DFT results

Compound	Space group	Method	Heat of formation [eV/atom]
ScIn3C2S2	R-3m	DFT (PBEsol)	-0.03